Crystal	Space group	Theory	Real part of the dielectric function at 633 nm	Im(ε) at 633 nm
trigonal Si₂Te₃ (silicon sesquitelluride)	P3̄1m	r2SCAN+rVV10	16	8.1